Computed values

According to HSE, Sc on Al's site next to a vacancy of N in wurtzite AlN (P63mc) (charge +2, spin 1/2, about Cs symmetry, nucleus: N with 4 Al at 1.82 to 1.91 Å, 4.71 Å from the atom with the most spin, mean of 2 alike) has a p contribution to the site's PAW-sphere spin magnetisation of 0.016 electrons.

According to HSE, a substitutional Be impurity at the B site in h-BN (P6<sub>3</sub>/mmc) (at the measured lattice, charge 0, spin 1/2, about C2v symmetry, nucleus: Be with 3 N at 1.54 to 1.58 Å, part of the defect, 1.58 Å from the atom with the most spin) has a p contribution to the site's PAW-sphere spin magnetisation of -0.011 electrons.

According to HSE, a substitutional Ni impurity at the Zr site in monoclinic ZrO<sub>2</sub> (P2<sub>1</sub>/c) (charge +2, spin 1, about C1 symmetry, nucleus: O with 3 Zr at 2.15 to 2.23 Å, 2.57 Å from the atom with the most spin) (remark: a lower, rearranged state exists) has a p contribution to the site's PAW-sphere spin magnetisation of 0.652 electrons.

According to HSE, a pair made of a substitutional Zn impurity at the Al site and a substitutional Ga impurity at the Al site in corundum (Al<sub>2</sub>O<sub>3</sub>) (charge +1, spin 1, about C1 symmetry, nucleus: O with 2 Al at 1.85 to 1.94 Å, 1 Zn at 1.92 Å and 1 Ga at 2.08 Å, 2.86 Å from the atom with the most spin) (remark: HSE06, which gave the structure, may spread the hole too far) has a p contribution to the site's PAW-sphere spin magnetisation of 0.177 electrons.

According to HSE, a pair made of a Li interstitial and a substitutional In impurity at the Hf site in m-HfO<sub>2</sub> (charge +1, spin 1/2, about C1 symmetry, nucleus: O with 3 Hf at 2.04 to 2.12 Å, 2.78 Å from the atom with the most spin) has a p contribution to the site's PAW-sphere spin magnetisation of 0.026 electrons.

According to HSE, Al on Y's site next to Al on Y's site in cubic Y2O3 (Ia-3) (charge +1, spin 1/2, on the Y site with 6 O at a mean 2.28 Å and the Y site with 6 O at a mean 2.28 Å, about C1 symmetry, nucleus: O with 1 Al at 1.97 Å and 2 Y at 2.50 to 2.52 Å, with the most spin) (remark: a lower, rearranged state exists) has a p contribution to the site's PAW-sphere spin magnetisation of 0.671 electrons.

According to HSE, a substitutional K impurity at the Ga site in β-Ga<sub>2</sub>O<sub>3</sub> (charge -1, spin 1/2, on the Ga site with 6 O at a mean 2.00 Å, about C1 symmetry, nucleus: O with 2 Ga at 1.91 to 2.08 Å and 1 K at 2.35 Å, with the most spin) (remark: this charge is never the stable one) has a p contribution to the site's PAW-sphere spin magnetisation of 0.677 electrons.